DFT results

We ran DD-r²SCANH with spin-orbit coupling on V2MgBaNa2O8 [P-3m1, #164] and found that its theoretical band-gap energy is 6.8 eV.
When Rh/Ir/Pt(111) is calculated with RPBE with the computational hydrogen electrode, the overpotential for ORR is 1.35 V.
When model 991321 of the Si(001) surface with 1 missing Si and an extra 1 B, 1 Cl and 3 H is calculated with r2SCAN, the energy relative to the starting structure is -4.03 eV.
We ran an optimally tuned hybrid on CaLiH3 [Pm-3m, #221] and found that its theoretical band-gap energy is 3.0 eV.
When In2NaCl3 [Cmmm, #65] is calculated with TASK, the excess of the minimum direct energy gap over E_g (DFT, TASK functional) is 0.69 eV.
When Mo4VB2As [I4/mcm, #140] is calculated with r²SCAN+rVV10, the elastic bulk modulus is 271 GPa, the shear elastic modulus is 140 GPa and the Young's modulus is 358 GPa.
We ran optB86b-vdW on GaTl3S3 [P-1, #2] and found that its crystallographic density D_x is 6.89 g cm⁻³ and its formation energy with respect to competing phases is 22 meV/atom.
We ran our DFT code (r²SCAN, Freysoldt) on +0.5%-strained Al39Ga9N48 containing Se as an impurity and found that its depth of the (+/−) level is -0.293 eV, its U value of the defect is 0.691 eV and its optical ionisation energy is 0.529 eV.
We ran VASP (PBE) on Au deposited at 350 K and 0.2 ML/s on Pd(100) under +2% strain and found that its intralayer diffusion barrier is 0.644 eV, its downward interlayer diffusion barrier is 0.518 eV, its log₁₀ of the island number density in cm⁻² is 12.81, its uncoated seed fraction at a nominal thickness of 1 ML is 4.11 % and its proportion of atoms substituted into the seed layer by exchange is 0.3 %.
When AlAsO4 [Pnma, #62] is calculated with r2SCAN, the theoretical band-gap energy is 4.4 eV.
When Na9Li19Si7O28 [P1] is calculated with r2SCAN, the crystallographic density D_x is 2.49 g cm⁻³, the formation energy with respect to competing phases is 44 meV/atom and the cohesive energy is 4.86 eV/atom.
We ran r²SCAN+rVV10 on HgMgGeS4 [I-4, #82] and found that its volume per atom is 23 Å^3/atom.
When lautite (CuAsS) [Pnma, #62] is calculated with HSE06, the theoretical E_g^dir is 0.95 eV.
We ran PBEsol on 1.15 µm of Al3GaAs4, doped to 1e15 cm⁻³ and found that its mixing enthalpy ΔH_mix relative to the binaries is 3.2 meV/atom.
When GaAs–AlAs alloy (33% AlAs) doped with Be to 10^17.53 cm⁻³ and grown at 600 °C at anion share 0.42 is calculated with VASP (PBEsol with hybrid band edges), the log10 hole carrier concentration (cm-3) is 17.46, the acceptor ionisation energy is 0.0363 eV, the log10 of the number of compensating elementary charges per cm³ is 12.27 and the dopant supersaturation is -0.438 eV.
We ran r2SCAN on Pt7HgO16 [C2/m, #12] (remark: the magnetic order is undecided) and found that its site magnetic moment (max.) is 0.17 μB, its μ_0M is 0.07 T, its absolute DOS spin polarization at E_F is 4 % and its FM stabilisation energy against the most favourable competing order is 1 meV per magnetic atom.
When Ba(BrO3)Br [R3m] is calculated with r2SCAN, the crystallographic density D_x is 4.19 g cm⁻³, the formation energy with respect to competing phases is 366 meV/atom and the cohesive energy is 3.13 eV/atom.
We ran PBEsol on Ir2Sr2I [P-6m2, #187] and found that its volume per atom is 29 Å^3/atom.
We ran r2SCAN on the GaPtRh3Mg4(0 0 1) surface [I4mm, #107] and found that its E_ads(H) from r2SCAN is -0.34 eV, its ΔE_CO* (r2SCAN) is -0.63 eV and its r2SCAN adsorption energy of H relative to that of CO is 0.29 eV.
When the InHgPt2(1 0 1) surface [I4/mmm, #139] is calculated with PBE, the E_vac − E_F is 4.2 eV.
We ran r2SCAN on Nb3B3C [Cmcm] and found that its crystallographic density D_x is 7.32 g cm⁻³, its cohesive energy is 7.28 eV/atom and its total DOS at the Fermi energy is 0.22 per eV per atom.
We ran PBE on half-Heusler FeTiSb and found that its net magnetic moment μ is 0.3 μB per atom.
When WSe2 (dopant: Nb, doping density: 10^20.55/cm³, growth: 1100 °C at anion share 0.7) is calculated with our DFT code (r²SCAN) (remark: an upper limit), the log10 of the number of compensating elementary charges per cm³ is 12.
When AlCsO2 [Fd-3m, #227] is calculated with r2SCAN, the STH binding energy is 0.37 eV and the self-trapped hole level depth is 0.97 eV.